First-principles data

We ran HSE06 on r2SCAN geometries on a Zn atom (bonded to 4 O; 3.27 Å from the defect) at an O vacancy holding one H (charge +1; as H on metal; the missing O was bonded to 2 In and 1 Ga; nearest metals Ga at 1.9 Å, In at 2.4 Å, In at 2.9 Å, Zn at 3.3 Å and Zn at 4.0 Å) in low-density amorphous InGaZnO4 (4.75 g/cm³) (remark: such values missed their lab check; a learned potential made the glass) and found that its ⁶⁷Zn quadrupolar coupling constant C_Q is 42.9 MHz. We ran LAK on r2SCAN geometries on a Zn atom (bonded to 4 O; 3.73 Å from the defect) at an O vacancy holding one H (charge -1; as H on metal; the missing O was bonded to 1 In, 1 Ga and 2 Zn; nearest metals Zn at 1.9 Å, Ga at 1.9 Å, Zn at 2.4 Å, In at 3.2 Å and Ga at 3.4 Å) in a-InGaZnO (In:Ga:Zn = 3:1:2) (remark: such values missed their lab check; a learned potential made the glass; it may ionize in a larger cell; metals trap two of the electrons, and in HSE06 such forms are almost never as stable as charge +1) and found that its ⁶⁷Zn quadrupolar coupling constant C_Q is 17.2 MHz. When a Zn atom (bonded to 4 O at 1.90 to 2.05 Å) in amorphous In-Zn oxide (In:Zn = 1:2) (defect-free, quenched sample 2) is calculated with LAK on r2SCAN geometries (remark: such values missed their lab check; a learned potential made the glass), the ⁶⁷Zn quadrupolar coupling constant C_Q is -21.1 MHz.